Calculated properties

When a N interstitial in corundum (Al2O3) (net spin 0 μB at charge +3 and 1 μB at charge +2) is calculated with DD-r2SCAN + one-dimensional multiphonon theory with HSE06 coupling (remark: the same atoms are lower as another defect; the carrier changes its orbital on the way; the repulsion is overstated; depends on where the coupling is taken; such values missed their lab check badly, and real capture can be far faster), the hole capture cross section by direct multiphonon emission at 300 K for the defect in charge state +2 is 1.1e-21 cm².
We ran ωB97M-V/C-PCM//B3LYP-D4 on the aqueous cleavage of the Si-Ge bond of SiH(OH)2-GeH3 (a cluster model of SiGe) by HF with H3O⁺ (3 further explicit waters, etchant at 1 mol/L, its parts already together, associative path) (remark: this method missed its lab check; in ωB97M-V/SMD it lies below a neighboring minimum, so is no barrier from that side) and found that its Gibbs free energy of TS3 (2 H transfers) relative to the separated reactants at 25 °C is 66.7 kJ/mol.
When the aqueous cleavage of the Si-C bond of SiF3-CH3 (a cluster model of a low-k organosilicate) by water (6 further explicit waters, in pure water, associative path) is calculated with B3LYP-D4/C-PCM (remark: this method missed its lab check), the G(top) − G(bottom) at 25 °C for the two points that set the ωB97M-V barrier is 144.9 kJ/mol.
We ran HISS on the O-centered Hf₂O dangling bond near the monolayer MoS2–amorphous HfO2 interface after H addition (1.4 Å into the amorphous HfO2 from interface 2) (remark: one site in one model; a lower structure may be missing; not checked against measurements) and found that its passivation energy with atoms taken from or released to H2 molecules, E_F at mid-gap of 1L MoS2 (negative exothermic) is -2.58 eV.
When the band of the antisymmetric C-H stretch of CH2 bonded to two C (one mode per cell) at the reacting site after the step Ru(chd)(CO)3 → Ru(chd)(CO)2* + CO (chd = 1,3-cyclohexadiene) on β-Si3N4(0001) with 6.0 NH2 and 6.0 NH per nm² (1.5 nm² cell) is calculated with GGA-PBEsol (remark: not checked against measurements; the product may have lower forms), the out-of-plane IR intensity per cell is 3.8 km/mol.
We ran optB88-vdW//rev-vdW-DF2 on the reaction CH3CH(CH3)OH* → CH3CH(CH3)O* + H* on Ru(0001) precovered with 1.3 hfac per nm² (1.59 nm² cell, hfac: hexafluoroacetylacetonate) (remark: the same calculation in rev-vdW-DF2 missed its lab check on clean surfaces' barriers; the barrier may be too high, as the path starts above the reactants' lowest state; the clean surface's cell may differ in width) and found that its transition-state energy relative to that on the clean surface, both referenced to the gas phase is -0.20 eV.
We ran G0W0@ωB97X-D3(BJ)//ωB97X-D3(BJ) on gaseous SnH3(OH) (name: trihydrido(hydroxo)tin) and found that its vertical ionization energy from occupied level 1 (counted from the HOMO, degenerate levels as one) is 11.1 eV.
When the reaction SiCl4* → SiCl3* + Cl* on Si-terminated Mo3Si(110) precovered with 8.9 C per nm² (1.35 nm² cell) is calculated with harmonic transition-state theory on RPBE//rev-vdW-DF2 (remark: the surface itself rearranges; may include a further rebuilding of the surface; a lower path may have been missed; the reactant is unbound in this method, so this means little), the log10 of the forward rate constant in s⁻¹ at 200 °C is 3.2, the log10 of the forward rate constant in s⁻¹ at 300 °C is 4.8 and the log10 of the forward rate constant in s⁻¹ at 400 °C is 5.9.
We ran rev-vdW-DF2 on N2H4(ads) → NH2NH(ads) + H(ads) on acetylacetonate-covered Ir(211) (1.6 ligands/nm²) (1.82 nm² cell, acac: acetylacetonate) (remark: this method missed its lab check on clean surfaces' barriers; the layer has a lower arrangement that the search missed; the layer rearranges into a lower form than its reference; the search may have missed a lower arrangement of the layer; the clean surface's cell may differ in width) and found that its transition-state energy relative to that on the clean surface, both referenced to the gas phase is 0.06 eV.
We ran r²SCAN on an O atom (bonded to 4 Zn; 2.55 Å from the defect) at an O vacancy (charge +2; the missing O was bonded to 1 In and 3 Zn; nearest metals Zn at 2.4 Å, Zn at 2.5 Å, Zn at 2.7 Å, Zn at 3.1 Å and In at 3.1 Å) in amorphous indium-zinc oxide (1:5 In:Zn) (remark: not checked against measurements; a learned potential made the glass; includes a lasting rearrangement of the glass; without the cell's charged background, about 0.2 eV higher per unit of positive charge; with the core hole its sign may differ) and found that its O 1s BE shift (initial state only) vs. mean O BE of the defect-free film is 0.23 eV and its initial-state O 1s core-level binding energy shift relative to the same atom in the defect-free structure is 0.42 eV.
We ran r2SCAN molecular dynamics on one impact of a neutral 25 eV Cl atom on amorphous SiO2 (1.4 free OH nm⁻²) (incident along the normal, on a line that passes 0.34 Å from O 0.6 Å below the top and 1.46 Å from Si 1.2 Å below the top, slab at 0 K) (remark: one trajectory, not a mean; a learned potential made the glass) and found that its distance of closest approach between the projectile and any H atom is 2.64 Å, its distance of closest approach between the projectile and any O atom is 1.37 Å, its distance of closest approach between the projectile and any Si atom is 1.88 Å, its maximum recoil energy E_r,max of O slab atoms is 13.01 eV, its maximum recoil energy E_r,max of Si slab atoms is 1.35 eV and its maximum recoil energy E_r,max of H slab atoms is 0.32 eV.
We ran r2SCAN+rVV10 on the Nb/o-HfO2/Nb stack in short circuit ((001)-oriented Pca2_1 film, (110)-oriented metal) (8 cation planes thick, bcc Nb strained to fit the film, abrupt single-domain model, polarization counted from cubic fluorite) (remark: this method missed its lab check; includes any change in the interface's bonding) and found that its change in electron Schottky barrier height on polarization reversal (P away from minus toward the electrode) is -0.47 eV and its eff. screening length is -0.035 Å.
We ran r²SCAN on In2O3:I (Ia-3, 4.17% of O sites, [I] = 1.9×10²¹ cm⁻³) (periodic array of neutral dopants, at the undoped r2SCAN lattice, no spin-orbit coupling) (remark: the same calculation in HSE06 missed its lab check) and found that its increase in the optical gap ΔE_g,opt (undoped host, rigid bands, equal electron density) is 1.716 eV, its optical effective mass of the undoped host in the rigid-band approximation at the same electron concentration is 0.463 mₑ and its ħω_p (unscreened, undoped host in the RBA, equal electron density) is 2.38 eV.
We ran LAK on r2SCAN geometries on a Ga atom (neighbours O at 1.91, 1.93, 1.98, 2.00 and 2.13 Å; H at 1.73 Å; nearest metal Ga at 2.72 Å; 1.73 Å from the defect) at an O vacancy with one H 2.8 Å away (charge -1; as H on metal; the missing O was bonded to 3 In; the metals nearest to the vacant site are In at 1.9 Å, In at 2.0 Å, In at 2.5 Å, In at 3.1 Å and In at 3.2 Å) in non-crystalline In–Ga–Zn oxide with [In]:[Ga]:[Zn] = 4:2:3 (remark: such values missed their lab check; a learned potential made the glass; metals trap two of the electrons, and in HSE06 such forms are almost never as stable as charge +1) and found that its ⁷¹Ga quadrupolar coupling constant C_Q is -15.4 MHz and its quadrupole asymmetry parameter η is 0.34.
When the reaction CH3* + H* → CH4(g) (recombinative desorption) at the two atoms of one dimer (Ge-CH3 and Sn-H) on H-terminated Ge(001)-(2×1) except at the reaction site (2.56 nm² cell) is calculated with rev-vdW-DF2//r2SCAN+rVV10 (remark: r2SCAN+rVV10 missed its lab check on barriers; the surface rearranged as it relaxed), the ΔE‡ is 1.77 eV and the reverse barrier from the adsorbed products is 1.63 eV.
We ran r²SCAN on an O atom (bonded to 3 Ga; 3.00 Å from the defect) at an O vacancy (charge 0; the missing O was bonded to 3 Ga; nearest metals Ga at 1.6 Å, Ga at 1.8 Å, Ga at 2.1 Å, Ga at 3.1 Å and Ga at 3.3 Å) in Ga2O3 in the amorphous phase (remark: such values missed their lab check; a learned potential made the glass) and found that its ¹⁷O quadrupole coupling C_Q (eQV_zz/h) is 5.46 MHz and its quadrupole asymmetry parameter η is 0.57.
When F on the O site adjacent to N on the O site in ordered Hf0.5Zr0.5O2 (#7) (polar orthorhombic phase, Hf and Zr in alternate (001) planes, charge -1, spin 1/2, on the O site with 1 Hf and 2 Zr at a mean 2.11 Å and the O site with 2 Hf and 2 Zr at a mean 2.19 Å, about C1 symmetry) is calculated with r2SCAN on HSE06 geometries, the summed spin population Σρ(F) is 0.02 electrons, the summed spin population Σρ(Hf) is 0.14 electrons, the summed spin population Σρ(N) is 0.00 electrons, the summed spin population Σρ(O) is 0.28 electrons and the summed spin population Σρ(Zr) is 0.56 electrons.
When an O atom (in C3H8O2Ti; bonded to C and Ti) of the adsorbed product of the step (O)2Ti(OiPr)2* + H2O → (O)2Ti(OH)(OiPr)* + iPrOH (earlier: Ti(OiPr)4 binds at O-H and loses OiPr as iPrOH, then the grafted group loses OiPr as iPrOH to another O-H) on anatase TiO2(001) hydroxylated to 4.7 terminal OH groups/nm² (coverage 0.78 per nm²) is calculated with PBEsol ΔSCF on r2SCAN+rVV10 geometries (remark: its lab check passed, but had no case like this; the real surface's full reconstruction is left out; the product may have lower forms), the O 1s BE (vs. E_vac of the adsorbate-free surface, one-point calibration to experiment) is 536.57 eV and the O 1s relative binding energy (substrate line set to zero) is 0.89 eV.
We ran PBEsol ΔSCF on HSE06 geometries on a C atom (bonded to 3 Si at 1.88 to 1.91 Å and 1 P at 1.89 Å; bonded to the added P; 1.3 Å into the 4H-SiC from the interface at the Si face (0001) of 4H-SiC) at a C dangling bond (backed by three C, a C on a Si site of the top layer) with P in place of the C (charge 0; 0.6 Å into the 4H-SiC from the interface at the Si face (0001) of 4H-SiC) in a stack of model 4 of a 4H-SiC slab with SiO2-covered polar surfaces (remark: atoms' shifts narrowly missed their lab check; one small model of the interface) and found that its C 1s core-level shift (CLS) referenced to the same atom in the defect-free cell is -0.30 eV, its initial-state part of the defect-induced C 1s BE shift (same atom, with vs. without the defect) is -0.24 eV and its C 1s chemical shift due to final-state effects, relative to the same atom in the defect-free system is -0.06 eV.
When a wurtzite Al0.67Sc0.33N(0001) film sandwiched between Ti-terminated TiN(111) electrodes under short-circuit conditions (8 cation planes thick, ordered alloy with zigzag chains of the rarer cation, rock-salt TiN strained to fit the film, abrupt single-domain model, with 1 N removed and 1 O added for each outermost cation at its top interface, polarized toward the top interface) is calculated with TASK on r2SCAN+rVV10 geometries (remark: not checked against measurements; the electrode is strained by up to 5.6%; a band edge is near the Fermi level in r2SCAN+rVV10, so carriers may spill into the film), the top-interface CBO shift from the stoichiometric-interface value is -1.89 eV.
When a P atom (in C4H11O3P; bonded to 3 O and C) of reacted BuPO3H2 (bonded to the surface, from which Cl came loose) on Si(100)-(2×1) with the dangling bond of every dimer atom saturated by one Cl (coverage 0.42 per nm²) is calculated with PBEsol ΔSCF on r2SCAN+rVV10 geometries (remark: not checked against measurements; other products may be lower), the core-level P 2p3/2 binding-energy shift (relative to P bonded to 3 O and C in gaseous BuPO3H2) is 0.76 eV.
When an O vacancy in amorphous InGaZnO4 (cooled at 3 K/ps) is calculated with DD-PBE0 (remark: a learned potential made the glass; not checked against measurements; in r2SCAN it would probably ionise first at most sites; a larger cell would probably lower r2SCAN's barrier at most sites), the σ_sites of the minimum single-hop vacancy hopping barrier, q = 0 is 0.44 eV.
When the dissociation equilibrium [Hg(C3H4N2)(H2O)5]²⁺ ⇄ H⁺ + [Hg(C3H4N2)(OH)(H2O)2]⁺ + 2 H2O in aqueous medium (ligand, in any protonation state: pyrazole) is calculated with ωB97M-V/SMD//B3LYP-D4 with 12 explicit outer waters (remark: this method missed its lab check; the method's mean absolute error on like measurements is 1.6 log units; a structure keeps a stray imaginary mode), the acidity constant pK_a at 25 °C is 4.5 and the Δ_rG° at 25 °C is 25.6 kJ/mol.
We ran PBE0-D3(BJ)/SMD//B3LYP-D4 on H2O2/F⁻ oxidation of the Ge-Ge bond in GeH(OH)2-GeH3, a cluster model of germanium, in water (3 further explicit waters, etchant at 1 mol/L, its parts already together, multistep oxidation) (remark: this method missed its lab check) and found that its ΔG(separated reactants → reactant complex) at 25 °C is 11.5 kJ/mol, its Gibbs free energy of the first transition state (Ge-O bond formation and 2 H transfers) relative to the separated reactants at 25 °C is 65.3 kJ/mol, its Gibbs free energy of the intermediate (adduct) relative to the separated reactants at 25 °C is 55.8 kJ/mol, its G_rel of TS2 (Ge–O formation + Ge–Ge scission + O–O scission + H transfer, 25 °C, zero at isolated reactants) is 110.2 kJ/mol and its free energy of the product complex with respect to the isolated reactants at 25 °C is -357.9 kJ/mol.
We ran rev-vdW-DF2//r2SCAN+rVV10 on the etch step (*Ge)SiCl3 + H2O(g) → *GeH + SiCl3(OH)(g) (H2O breaking the last Si-Ge back bond) on Ge(111) surface with each topmost Ge atom bonded to one H atom (1.25 nm² cell) (remark: r2SCAN+rVV10 missed its lab check on barriers) and found that its ΔE‡ relative to the adsorbed reactants is 1.51 eV, its ΔE_TS vs. isolated reactants is 1.33 eV, its reverse barrier from the adsorbed products is 1.94 eV and its overall E_a (max. rise from any state to a later one, incl. desorption) is 1.51 eV.
When Al on the Ga site adjacent to Mg on the Ga site in hexagonal GaN (charge 0, spin 1/2, about C1 symmetry, nucleus: Ga with 4 N at 1.91 to 1.96 Å, 1.91 Å from the atom with the most spin, the lower in isotropic coupling's size of 2 such) is calculated with DD-PBE0 on HSE06 geometries (remark: may not be the lowest state of this charge; not fully relaxed; the cell is far too small for this state; the isotropic part lacks core polarization), the ⁶⁹Ga isotropic hyperfine coupling is -29.9 MHz and the dipolar hyperfine coupling T(⁶⁹Ga) (A∥ = A_iso + 2T) is 1.10 MHz.
We ran LAK with a full core hole on r2SCAN geometries on an O atom (of a hydroxyl; neighbours Ga at 2.08 Å (which has 5 O), Ga at 2.10 Å (5 O), Ga at 2.14 Å (5 O); H at 0.970 Å; 0.97 Å from the defect) at interstitial H (charge +1; as a hydroxyl; nearest metals Ga at 2.5 Å, Ga at 2.5 Å, Zn at 2.5 Å, Zn at 2.5 Å and Ga at 2.6 Å) in amorphous gallium-zinc oxide (5:1 Ga:Zn) (remark: such values missed their lab check; a learned potential made the glass; includes a lasting rearrangement of the glass) and found that its E_onset(with defect) − E_onset(without defect) for the same atom's O K-edge absorption is 1.75 eV and its centre-of-gravity shift of the O K-edge absorption spectrum with respect to the same atom in the defect-free cell is 0.90 eV.
We ran PBE0-D3(BJ) on r2SCAN+rVV10 geometries on the reaction Ta-O + HCl → Ta-Cl + H-O of one molecule with one Ta-O bond in Ta2O5 glass (at one 2.01 Å bond picked for a low transition state, with the attacked Ta bonded to 5 O, and the leaving O to 3 Ta at angles of 100° and 141° to the bond) (remark: barely checked against measurements; a learned potential made the glass; probably about 0.2 eV too low, to judge by coupled cluster on molecules; the search is unsure in glasses with a metal; the attacked bond doesn't fully break) and found that its transition state energy E_TS (referenced to the free gas and pristine glass) is 0.40 eV and its E_a (from the molecule's lowest state next to the bond) is 0.31 eV.
When O-vacancy defect near the interface between SiO2 and Si(110) (3.4 Å into the amorphous SiO2 from interface 2, at a site bonded to 2 Si) is calculated with TASK (remark: one site in one model; a metastable level in HSE06; the carrier is trapped on other atoms nearby; its rebonding leaves an atom further out short of a bond; the same calculation in HSE06 missed its lab check), the (+2/+1) charge transition level above the Si VBM is 0.08 eV.
We ran HSE on extra O atom at an interstitial site near the amorphous Al2O3/amorphous InGaZn4O7 interface (4.4 Å into the amorphous Al2O3 from interface 1, bonded to 3 Al at charge +2, bonded to 4 Al at charge -2) (remark: one site in one model) and found that its integrated spin density in charge state -1 is 1 μB, its shortest bond length of the O atom, to Al, charge state -1 is 1.873 Å, its IAO charge on the oxygen atom (q = -1) is -0.62 e and its largest atomic Hirshfeld spin population, on O, charge state -1 is 0.54 μB.
We ran TASK on r2SCAN geometries on Zn2SnO4 (P4122) with Ge on 3.12% of the Zn sites (7.7×10²⁰ cm⁻³) (periodic array of neutral dopants, site beside 6 O, at the undoped r2SCAN lattice, site symmetry 2, no spin-orbit coupling) (remark: the same calculation in HSE06 missed its lab check; another form is close in energy, and other methods may prefer it) and found that its calculated bandgap shift of the undoped host with the same number of added electrons and a uniform compensating background is -0.054 eV, its absorption-edge blueshift for the pristine host with as many added electrons and a uniform compensating background is 1.244 eV, its electron effective mass from the plasma frequency (undoped host in jellium, same n) is 0.482 mₑ and its bare free-carrier plasmon energy of the impurity-free host with the same number of added electrons in jellium is 2.10 eV.
When an O atom (bonded to 3 Ga; 2.85 Å from the defect) at interstitial H (charge -1; as H on metal; nearest metals Ga at 1.6 Å, Ga at 2.1 Å, In at 3.1 Å, Ga at 3.3 Å and Ga at 3.4 Å) in amorphous In-Ga-Zn oxide (In:Ga:Zn = 1:4:1) is calculated with HSE06 on r2SCAN geometries (remark: such values missed their lab check; a learned potential made the glass; usually not the lowest form at this charge; includes a lasting rearrangement of the glass), the ¹⁷O quadrupole coupling C_Q (eQV_zz/h) is 5.52 MHz.